crystal & symmetry & case & method & remark & result & experiment \\
\hline
Co$_{2}$GeSi & P2$_{1}$/m & - & GGA-PBEsol & - & average distance from the Co site to its 10 nearest neighbors 2.516 Å & - \\
ScP & P6$_{3}$mc & in the InP lattice & GGA-PBE & - & computed electronic band gap 1.71 eV & unstrained ScP (Fm-3m): band gap 1.1 eV \\
h-BN & - & - & non-SCC DFTB+LJ (tight binding) & - & electron effective mass m* 0.57 m₀ & - \\
Al$_{2}$CuAg & P4mm & - & rev-vdW-DF2 & - & crystallographic density D$_{x}$ 6.118 g/cm^3; average distance from each atom to its closest neighbor 2.682 Å; a 2.806 Å; lattice parameter c 7.771 Å; d$_{avg}$ (Al site to first-shell neighbours) 2.843 Å & - \\
VNiSi & F-43m & - & GGA-PBE & - & V/N 13.8 Å³/atom & - \\
Ga$_{2}$InP$_{3}$ & P3m1 & - & GGA-PBEsol & without LO-TO splitting & highest phonon wavenumber at q = 0 (without LO–TO splitting) 369 cm-1 & - \\
SnC & P63mc & +2% biaxial strain in the (0001) plane & GGA-PBEsol & - & electron effective mass m* 0.07 m₀ & - \\
rutile NiF$_{2}$ & - & - & r²SCAN & - & computed E$_{g}$^dir 3.092 eV & band gap 9.0 eV \\